Calculated properties

Compound  Space group  Case  Functional  Result
Rb3Tl2AgO2S  P-4m2  -  DFT-r2SCAN  volume 30.2 Å³ per atom
V3AlC2  P6_3/mmc, hexagonal  neutral H_i, 48-atom supercell, elemental reference states  MACE-MPA-0 (machine-learned potential)  ΔEf 0.15 eV